Simulation summary

Task: estimate the r2SCAN result for CoNiSi2 [P2_1].
Answer: density of states within about 0.2 eV of the Fermi level 0.384 states/eV per atom

Q: What does LDA give for Pt4AgZnIn2 [P4/mmm]?
A: The formation energy is -0.42 eV/atom.

Task: estimate the LDA result for MnSiF6 [P4/mmm].
Answer: volume 13.7 Å³/atom

Q: What does PBEsol give for a 2D form of ordered In0.5Ga0.5Se (uniaxially strained by +0.8% along a shortest lattice vector)?
A: The theoretical band gap is 1.30 eV.